Computed values

r2SCAN-L run on Mg-Ni-Ga compound MgNi4Ga3 [R-3m], pressure: 8 GPa finished: density of states within about 0.2 eV of the Fermi level = 0.440 states/eV per atom
PBEsol run on Mn2SeTe [Pmmn], (001) plane strained biaxially by +3%, remaining dimensions unchanged (remark: not the ground state) finished: density of states within about 0.2 eV of the Fermi level = 0.627 states/eV per atom, spin polarisation near the Fermi level = -24.01 %, largest spin moment on one atom = 3.953 μB, energy relative to the unstrained cell = 12.60 meV/atom, mean in-plane stress, positive in tension = 3.535 GPa
HSEsol run on cerium ruthenium aluminum carbide (Ce2Ru2Al2C) [C2/m] finished: density of states within about 0.2 eV of the Fermi level = 0.459 states/eV per atom, spin polarisation near the Fermi level = 0.96 %, largest spin moment on one atom = 0.940 μB
HSE12s run on Ni-Au-Sn compound NiAu2Sn4 [R-3m] finished: density of states within about 0.2 eV of the Fermi level = 0.353 states/eV per atom